First-principles data

MACE-MPA-0 (machine-learned potential) predicts that monoclinic Pb<sub>2</sub>Na<sub>2</sub>S<sub>3</sub> in C2/m (remark: without LO-TO splitting) has a highest zone-center phonon frequency of 243 cm⁻¹.
PBEsol predicts that the monoclinic UNa<sub>2</sub>O<sub>3</sub> (010) surface in C2/m (10.2 Å thick layer) has a mean distance to the nearest neighbour of 2.207 Å, a distance between the film's outermost nuclei of 8.481 Å and a shortest distance between two atoms of 1.936 Å.
PET-OMat-S (machine-learned potential) gives a neutral Al-on-P antisite in Ga2Al3PAs4 in R3m (70-atom cell, from the pure elements) a formation energy of 2.67 eV.
r²SCAN predicts that orthorhombic SnZrTi<sub>2</sub>Pb<sub>4</sub>O<sub>12</sub> in Fmm2 (remark: doubtful: the cell and its end members may not have kept one structure) has an energy of mixing from Pb2TiSnO6 and Pb2TiZrO6 in the Pmm2 structure of -6.822 meV/atom.
When MgSe (Fm-3m) is measured, a = 5.451 Å (NaCl type). HSE06 predicts that rock salt MgSe has a lattice constant a of 5.456 Å.
r²SCAN gives rhombohedral Cu<sub>2</sub>NiCo in R-3m a density of states within about 0.2 eV of the Fermi level of 0.595 states/eV per atom, a mean Fermi velocity of 4.452 10⁵ m/s, a spin polarisation near the Fermi level of -40.27 % and a largest spin moment on one atom of 1.869 μB.
HSE06 gives trigonal CrKS<sub>2</sub>O<sub>8</sub> in P-3 a calculated widest gap near the Fermi level of 5.049 eV, a calculated gap between filled and empty levels of 5.049 eV and a largest spin moment on one atom of 2.607 μB.
MACE-MPA-0 (machine-learned potential) gives triclinic Ag<sub>6</sub>Au<sub>2</sub>Fe in P-1 a volume of 17.4 Å³ per atom.
r²SCAN predicts that trigonal RhSc<sub>6</sub>Te<sub>2</sub> in P31m has a density of states within about 0.4 eV of the Fermi level of 0.967 states/eV per atom.
r²SCAN predicts that orthorhombic AlCr<sub>5</sub>V<sub>6</sub> in Immm has a density of states within about 0.4 eV of the Fermi level of 0.890 states/eV per atom.
DSH gives trigonal CdPb<sub>2</sub>Se<sub>3</sub> in P-3m1 a calculated widest gap near the Fermi level of 0.873 eV and a calculated gap between filled and empty levels of 0.873 eV.
AM05 predicts that a thin film exposing the (101) face of InZn<sub>2</sub>Hf<sub>3</sub> (approximately 12 Å in thickness, {301}-oriented with respect to the parent tetragonal axes) has a density of states within about 0.2 eV of the Fermi level of 1.015 states/eV per atom.